First-principles data

Compound	Space group	Case	Method	κ_L [W/(m K)]	κ_L (isotopically pure) [W/(m K)]	Polycrystalline lattice thermal conductivity (100 nm grain size) [W/(m K)]	Lattice thermal diffusivity (D_lat) [mm²/s]	Volumetric heat capacity at constant volume [MJ/(m³ K)]	Heat-capacity-weighted relative anharmonic linewidth (% of phonon frequency)
Cs2NaYSb2	Ibam	T/K = 300	r²SCAN+rVV10	1.2	1.2	0.85	1.2	0.98	2.3
Ba2YAlO5	P21/c	T/K = 300	r²SCAN	1.9	1.9	1.6	0.93	2.09	3.5